Calculated properties

According to DFT-PBE, bcc elemental iron(111) surface (6.5 Å thick film) has a mean distance to the nearest neighbour of 2.402 Å, a distance between the film's outermost nuclei of 5.625 Å and a shortest distance between two atoms of 2.394 Å.